First-principles data

- lattice diffusion of Ni in fcc Rh: r2SCAN meta-GGA (remark: this method missed its lab check) diffusion barrier of the Ni_RhV_Rh pair 1.63 eV